First-principles data

Rb4K2OTe2 (I4/mmm, tetragonal); HSE06 (remark: doubtful: it includes the strain energy of another functional's geometry); mixing energy relative to Rb6OTe2 and K6OTe2 in the Fm-3m structure: 3.134 meV/atom